We ran HSE06 on Rb2LiAlF6 [P-3m1] and found that its unit-cell parameter a is 5.955 Å, its unit-cell parameter c is 4.953 Å, its density is 3.480 g/cc, its average nearest-neighbor distance is 2.067 Å, its shortest Rb–neighbor distance in the first coordination shell is 2.997 Å and its maximum first-shell Rb–neighbour separation r_max is 3.672 Å. We ran r2SCAN on NaMgSb [F-43m] and found that its unit-cell parameter a is 6.934 Å, its density is 3.368 g/cc and its average nearest-neighbor distance is 3.003 Å.